Calculated properties

Compound; Space group; Case; Method; Remark; Result
amorphous In-Ga oxide (In:Ga = 2:1); -; O atom (bonded to 2 In and 1 Ga at 1.87 to 2.11 Å), defect-free, quenched sample 6; HSE06 on r2SCAN geometries; "such values missed their lab check; a learned potential made the glass"; oxygen-17 quadrupolar coupling C_Q 4.78 MHz
bare TiN(100); -; "Si atom (in I3Si; bonded to 3 I, and to Ti of the surface) of reacted SiI4 (split into I3Si (on Ti) and I (on Ti)), coverage 0.86 per nm²"; r2SCAN on r2SCAN+rVV10 geometries; other products may be lower; "ground-state Bader charge of Si 0.91 e; net Bader charge of the core-ionized silicon atom, core-hole charge included 0.08 e; Bader electrons gained by the adsorbate upon core-hole creation (overestimates the charge transfer) 0.98"
α-cristobalite SiO2(101) surface with 4.9 single silanol groups per nm²; -; band of the antisymmetric Ru-C stretch of C bonded to O and Ru (one mode per cell) at the reacting site after the step O-H* + RuCpEt(CO)2 → O-Ru(C5H5)(CO)2* + C2H6, slab model with a cell area of 1.6 nm²; PBEsol; the product may have lower forms; average interatomic distance in the bonds that stretch 1.855 Å
polar orthorhombic (Pca21) ZrO2 with Be on 3.12% of the cation sites and compensating vacancies on 1.56% of the O sites; -; (001) film at +2% biaxial strain, one quasi-random Zr31BeO63 cell, uniform polarization reversal with oxygen crossing the cation planes, through Pbcm; HSE06 on r2SCAN+rVV10 geometries; -; computed bandgap (at the transition state) 4.35 eV
HfO2 (polar orthorhombic Pca2₁) doped with Gd on 6.25% of the cation sublattice and charge-balanced by vacancies on 1.56% of O sites; -; (001) epitaxial film, biaxial strain of -1%, alloy modelled by one Hf30Gd2O63 SQS, spatially uniform switching by oxygen transit through the metal planes, via Pbcm; HSE06 on r2SCAN+rVV10 geometries; 4f levels left out; computed bandgap (at the transition state) 4.89 eV
Si–N bond cleavage in SiF3-NHSiH3 (silicon nitride cluster model) via acid hydrolysis with aqueous H3O⁺; -; explicit solvation by 2 further H2O, 1 mol dm⁻³ etchant, associative mechanism as an alternative to the lowest route found; DLPNO-CCSD(T)/CBS//B3LYP-D4 plus ωB97M-V/SMD solvation; "this method missed its lab check; ωB97M-V's Si-N barriers are far below those from measured etch rates"; ΔG‡ at 25 °C (maximum rise in G from the reactants or any prior minimum) 55.6 kJ/mol
gas-phase formation of CH3N(CH3)SiH2PH2 and H2 from SiH3N(CH3)2 and PH3 by protonolysis; -; -; transition-state theory with Eckart tunneling on ωB97M-V//ωB97X-D3(BJ); this method missed its lab check on rates; "log10 of the per-collision reaction probability at 100 °C in the high-pressure limit -35.7; log10 of the per-collision reaction probability at 200 °C in the high-pressure limit -29.4; log10 of the per-collision reaction probability at 300 °C in the high-pressure limit -25.2; log10 of the per-collision reaction probability at 400 °C in the high-pressure limit -22.2"
HfSiO4; I41/amd; phosphorus incorporated on the silicon sublattice next to phosphorus incorporated on the silicon sublattice, charge -1, spin 1/2, about C1 symmetry, nucleus: O with 1 P at 1.74 Å and 2 Hf at 2.15 to 2.24 Å, 1.74 Å from the atom with the most spin; r2SCAN on HSE06 geometries; this charge is never the stable one; "CQ(¹⁷O) -5.63 MHz; spin-up minus spin-down electron count in the atom's Voronoi cell 0.070 electrons"
bare Cu(100) slab; -; O atom (bonded to 4 Cu of the surface) of adsorbed atomic O, coverage = 0.99/nm2; PBEsol ΔSCF on r2SCAN+rVV10 geometries; -; O 1s core-level binding energy (CLBE, Fermi-level reference, aligned to one measured peak) 529.59 eV
OsAl; Pm-3m; vacancy-mediated migration of beryllium, replacing aluminum, with an aluminum-site vacancy as its partner; r2SCAN; "not checked against measurements; in the lowest pair an atom of Os has filled the Al vacancy and left its own site empty"; solute–vacancy binding energy (positive = attractive) 0.08 eV
the aqueous cleavage of the Si-O bond of Si(OSiH3)(OH)2-OSiH3 (a cluster model of SiO2) by OH⁻; -; no further explicit waters, etchant at 1 mol/L, associative path; DLPNO-CCSD(T)/CBS//B3LYP-D4 plus ωB97M-V/SMD solvation; "this method missed its lab check; with so few waters the separated reactants lie too high, so the etchant seems too reactive"; "relative Gibbs energy of the pre-reactive complex (25 °C, separated reactants as zero) -53.9 kJ/mol; Gibbs free energy of the first transition state (Si-O bond formation and H transfer) relative to the separated reactants at 25 °C 6.7 kJ/mol; ΔG of the adduct intermediate with respect to the separate reactants at 25 °C -49.3 kJ/mol; free energy of the second transition state (Si–O bond breaking) relative to the isolated reactants at 25 °C -21.3 kJ/mol; ΔG of the product complex vs. separated reactants (25 °C) -44.2 kJ/mol"
monoclinic ZrO2; -; silicon incorporated on the zirconium sublattice next to nitrogen incorporated on the oxygen sublattice, charge +2, spin 1/2, on the O site with 3 Zr at a mean 2.09 Å, about C1 symmetry, nucleus: O with 1 Si at 1.71 Å and 2 Zr at 2.16 to 2.21 Å, 2.38 Å from the atom with the most spin; HSE06; -; "Fermi contact hyperfine coupling a_iso of ¹⁷O -23.4 MHz; axial component of the ¹⁷O hyperfine tensor, (A∥ − A_iso)/2 -6.75 MHz; CQ(¹⁷O) -3.74 MHz; EFG asymmetry parameter η 0.23; spin-up minus spin-down electron count in the atom's Voronoi cell 0.039 electrons; PAW-sphere s spin population of the atom 0.003 electrons"
amorphous mixed oxide of indium, gallium and zinc in the atomic proportions 3:2:1; -; "O atom (bonded to 3 In; 3.17 Å from the defect) at an O vacancy holding one H (charge -1; as H on metal; the missing O was bonded to 2 In, 1 Ga and 1 Zn; nearest metals Ga at 2.1 Å, In at 2.1 Å, Zn at 2.5 Å, In at 2.5 Å and In at 3.6 Å)"; LAK on r2SCAN geometries; "such values missed their lab check; a learned potential made the glass; metals trap two of the electrons, and in HSE06 such forms are almost never as stable as charge +1; includes a lasting rearrangement of the glass"; oxygen-17 quadrupolar coupling C_Q 4.03 MHz
zinc-blende GaAs; F-43m; vacancy of As next to interstitial H, charge 0, Cs symmetry, local vibrational mode: the highest of 3, mainly a stretch of Ga-H; HSE06 at r2SCAN's lattice; the cell may be too small; harmonic vibrational frequency (64-site supercell, single k-point) 1868 cm⁻¹
diffusion of F toward the bulk at the stepped Mo(321) surface; -; 10.8 fluorine adatoms per square nanometer (6 per cell), all left on the surface but the most weakly bound, which moves from its best surface site to its best buried site no deeper than 2.15 Å; BEEF-vdW + harmonic transition-state theory on rescaled rev-vdW-DF2 geometries and vibrations; "not checked against measurements; a lower route may have been missed"; "log10 k (k in s⁻¹) at 200 °C -41.3; log10 k (k in s⁻¹) at 300 °C -32.0; log10 k (k in s⁻¹) at 400 °C -25.4"
alpha-quartz GeO2; P3121; B on Ge's site; DD-RSH-CAM; "a further charge may be stable; this method missed its lab check"; upper limit of the stable charge-state range 0.00 e
amorphous In-Ga-Zn oxide (In:Ga:Zn = 2:1:3); -; "In atom (with a share of the trapped electrons; neighbours O at 2.10, 2.10 and 2.14 Å; nearest metal Zn at 2.59 Å; 3.96 Å from the defect) at interstitial H (charge -1; as a hydroxyl; nearest metals Zn at 2.6 Å, Zn at 2.6 Å, In at 2.6 Å, In at 2.8 Å and In at 2.8 Å)"; r2SCAN; "not checked against measurements; a learned potential made the glass; it may ionize in a larger cell; metals trap two of the electrons, and in HSE06 such forms are almost never as stable as charge +1; includes a lasting rearrangement of the glass; without the cell's charged background, about 0.2 eV higher per unit of positive charge; with the core hole its sign may differ"; "initial-state In 1s core-level binding energy shift relative to the In average in the defect-free film -0.07 eV; initial-state ΔBE(In 1s) vs. the same atom without the defect -0.39 eV"
amorphous mixed oxide of indium, gallium and zinc in the atomic proportions 1:1:4; -; "O atom (bonded to 1 Ga and 2 Zn; 2.55 Å from the defect) at interstitial H (charge -1; as H on metal; nearest metals Zn at 1.8 Å, Ga at 1.8 Å, Zn at 2.2 Å, Zn at 2.5 Å and Zn at 2.7 Å)"; r2SCAN; "not checked against measurements; a learned potential made the glass; usually not the lowest form at this charge; without the cell's charged background, about 0.2 eV higher per unit of positive charge; with the core hole its sign may differ"; "initial-state O 1s core-level binding energy shift relative to the O average in the defect-free film -0.25 eV; initial-state ΔBE(O 1s) vs. the same atom without the defect -0.21 eV"
Sn at the Σ5 (310)[001] symmetric tilt grain boundary in bcc W; -; boundary loaded with 1.26 solute atoms per nm²; PBEsol; the same calculation in r2SCAN missed its lab check; segregation energy at the most stable site, relative to the most stable site in bulk W (negative = bound) -1.02 eV
zinc-blende Si0.5Ge0.5; F-43m; oxygen at an interstitial site next to oxygen at an interstitial site, an ordered alloy, charge 0, Cs symmetry, local vibrational mode: the 3rd highest of 7, shared by the defect's O and O; r2SCAN; -; "wave number within the harmonic approximation 598 cm⁻¹; harmonic vibrational frequency (64-site supercell, single k-point) 601 cm⁻¹; harmonic wavenumber ν̃ of the doubly ¹⁸O-labelled defect (both ¹⁶O replaced) 577 cm⁻¹; harmonic vibrational frequency with silicon-30 substituted for silicon-28 at a site 1.61 Å from the defect's oxygen atom 592 cm⁻¹"
added Hf atom in a-Ti37Al27C36; -; starting positions at the largest voids, after relaxation, mean over sites; r2SCAN; "not checked against measurements; a learned potential made the glass"; solution energy relative to bulk Hf -0.32 eV
amorphous In2O3 (a-In2O3); -; "In atom (bonded to 4 O and 1 H; to 5 O without the defect; 2.36 Å from the defect) at an O vacancy holding two H (charge 0; as two H on metals; the missing O was bonded to 4 In; nearest metals In at 2.1 Å, In at 2.2 Å, In at 2.4 Å, In at 2.9 Å and In at 3.9 Å)"; r2SCAN; "not checked against measurements; a learned potential made the glass; with the core hole its sign may differ"; "initial-state In 1s core-level binding energy shift relative to the In average in the defect-free film 0.32 eV; initial-state ΔBE(In 1s) vs. the same atom without the defect 0.45 eV"
amorphous InGaZnO4 (a-InGaZnO4); -; "Ga atom (bonded to 4 O; 3.55 Å from the defect) at an O vacancy holding one H (charge -1; as H on metal; the missing O was bonded to 2 Ga and 1 Zn; nearest metals Ga at 1.5 Å, Ga at 1.5 Å, Zn at 2.0 Å, Zn at 3.8 Å and In at 3.8 Å)"; LAK on r2SCAN geometries; "such values missed their lab check; a learned potential made the glass; metals trap two of the electrons, and in HSE06 such forms are almost never as stable as charge +1"; gallium-71 quadrupolar coupling C_Q 11.3 MHz
Pt; Fm-3m; Sn migration by the vacancy mechanism, path: the lowest for long-range travel, on Pt's site, paired with a vacancy of Pt; RPBE; the same calculation in PBEsol missed its lab check; "pressure derivative of the migration barrier, dE_m/dP 2.9 Å³; strain derivative of the migration barrier for biaxial strain in the (111) plane (tensile positive), minimum over orientations -58 meV/%; strain derivative of the migration barrier for biaxial strain in the (111) plane (tensile positive), maximum over orientations -3 meV/%; smallest signed change in migration barrier per unit tensile strain over all orientations, uniaxial stress along [100] -89 meV/%; max. dE_m/dε over orientations (uniaxial stress ∥ [100], tensile ε > 0) 46 meV/%"
amorphous ternary oxide containing indium and gallium in a mole ratio of 1 to 2; -; "In atom (bonded to 6 O; 3.86 Å from the defect) at an O vacancy (charge +2; the missing O was bonded to 1 In and 2 Ga; nearest metals In at 2.1 Å, Ga at 2.2 Å, Ga at 2.4 Å, Ga at 3.0 Å and Ga at 3.7 Å)"; r2SCAN; "not checked against measurements; a learned potential made the glass; includes a lasting rearrangement of the glass; without the cell's charged background, about 0.2 eV higher per unit of positive charge; with the core hole its sign may differ"; "initial-state In 1s core-level binding energy shift relative to the In average in the defect-free film -0.38 eV; initial-state ΔBE(In 1s) vs. the same atom without the defect 0.16 eV"
fluorinated α-Al2O3(0001), with 15.3 bridging F per nm², then modified (O replaced by 2 F: 0.7 per nm²); -; recoil ejection of AlF from the surface, COM kick to AlF along the outward normal, 3 Al-F bonds to slab, group's Al at depth 1.63 Å from topmost atom, A_cell = 1.37 nm², T = 0 K; r2SCAN molecular dynamics; "not checked against measurements; the threshold for a recoil of one of its atoms alone could be quite different"; minimum recoil energy for the Al to leave as AlF2 17.5 eV
fluorine-doped silicate glass (SiOF) with 7 at% F (Si36F8O68 supercell); -; reaction Si-F + H2S → Si-SH + HF of one molecule with one Si-F bond, local environment of one 1.58 Å bond selected for an energetically low transition state: target Si linked to 1 F and 3 O, outgoing F to 1 Si; r2SCAN on r2SCAN+rVV10 geometries; "barely checked against measurements; the glass is a bond-switching model; probably about 0.2 eV too low, to judge by coupled cluster on molecules"; "transition-state energy relative to the gas-phase molecule and pristine glass 1.81 eV; activation energy relative to the molecule's lowest-energy state next to the bond 2.03 eV"
H/Si(110) surface, H-covered everywhere but the reaction site; -; reaction F* + H* → HF(g) (recombinative desorption) at two top atoms that face each other across a trough (Si-F and Si-H), 1.25 nm² simulation cell; r2SCAN+rVV10; "this method missed its lab check on barriers; a spin crossing wasn't calculated; no saddle was found"; "Ea 3.31 eV; ΔE‡_overall, largest rise from any state to a subsequent one, desorption step included 3.31 eV"
bilayer of WSiGeN4 (N-Si-N-W-N-Ge-N from the bottom) on WSiGeN4 (N-Ge-N-W-N-Si-N from the bottom) in AbBcBbA CbBaBbC stacking; -; sites labeled bottom to top, uppercase for anions and lowercase for cations; HSE06 on r2SCAN+rVV10 geometries; not checked against measurements; computed bandgap 2.19 eV
hydrogenated amorphous silicon (a-Si:H) containing 10% hydrogen (H12Si108 supercell); -; reaction Si-H + CH3OH → Si-OCH3 + H2 of one molecule with one Si-H bond, bond length 1.49 Å (site chosen for a low product energy), attacked Si bonded to 1 H and 3 Si, leaving H bonded to 1 Si; r2SCAN+rVV10; "this method missed its lab check on reaction energies; a learned potential made the glass; some cells of the glass have a lower form"; "ΔG_rxn (25 °C, gas-phase byproduct, each gas at 1 bar) -0.77 eV; ΔG_rxn (400 °C, gas-phase byproduct, each gas at 1 bar) -0.60 eV; ΔG_rxn (900 °C, gas-phase byproduct, each gas at 1 bar) -0.42 eV"
added Cr atom in a-Si3N4; -; EF = Eg/2 above the VBM; PBEsol on r2SCAN geometries; "not checked against measurements; a learned potential made the glass; no lower charge was tried; the guest binds to a flaw of the glass in some cells"; equilibrium charge state 0.00 e
amorphous In-Zn oxide (In:Zn = 5:1); -; In atom (bonded to 6 O at 2.08 to 2.29 Å), defect-free, quenched sample 6; r2SCAN; "such values missed their lab check, which had only other elements; a learned potential made the glass"; "¹¹⁵In NMR quadrupolar coupling parameter C_Q -231 MHz; EFG asymmetry parameter η 0.48"